| Crystal | System | Theory | Remark | Thermochemical threshold Eth(0 K) [eV] |
|---|---|---|---|---|
| gas-phase dissociative electron attachment e⁻ + iPr-amd → (CH3)2CHNC(CH3)N⁻ + iPr | parent molecule: the neutral radical of the N,N'-diisopropylacetamidinato ligand | r2SCAN-D4//ωB97X-D3(BJ) | not checked against measurements | 1.02 |
| the gas-phase ion-pair formation e⁻ + MoO2F2 → MoO2F⁺ + F⁻ + e⁻ | - | CCSD(T)//ωB97X-D3(BJ) | not checked against measurements; some of this molecule's thresholds have a large triples correction | 11.77 |